compound & symmetry & case & method & remark & isotropic ²⁹Si hyperfine parameter A$_{iso}$ [MHz] & A$_{dip}$(²⁹Si) (A∥ = A$_{iso}$ + 2A_dip) [MHz] \\
\hline
β-Si$_{3}$N$_{4}$ & P6$_{3}$/m, No. 176 & Y$_{\mathrm{Si}}$ defect, charge +1, spin 1, about Cs symmetry, nucleus: Si with 4 N at 1.69 to 1.78 Å, 1.78 Å from the atom with the most spin & PBEsol on HSE06 geometries & the isotropic part lacks core polarization & 13.4 & -0.99 \\
diamond cubic Si & Fd$\bar{3}$m, No. 227 & N$_{\mathrm{Si}}$-Au$_{\mathrm{Si}}$ pair, charge 0, spin 1, about C3v symmetry, nucleus: Si with 4 Si at 2.34 to 2.36 Å, 3.84 Å from the atom with the most spin, mean of 6 alike & r²SCAN on HSE06 geometries & the ground state is unsure; the isotropic part lacks core polarization & -10.2 & -2.07 \\
quartz (SiO$_{2}$) & P3$_{2}$21, No. 154 & C$_{\mathrm{Si}}$ defect, charge -1, spin 1/2, about C1 symmetry, nucleus: Si with 4 O at 1.61 to 1.63 Å, 2.65 Å from the atom with the most spin & PBEsol on HSE06 geometries & this charge is never the stable one; the isotropic part lacks core polarization & -22.2 & -2.31 \\
3C-SiC & F$\bar{4}$3m, No. 216 & V$_{\mathrm{C}}$-V$_{\mathrm{C}}$ pair, 3C polytype, charge +1, spin 1/2, about Cs symmetry, nucleus: Si with 4 C at 1.88 to 1.90 Å, 3.06 Å from the atom with the most spin, mean of 2 alike & DD-PBE0 on HSE06 geometries & the isotropic part lacks core polarization & -7.76 & -1.22 \\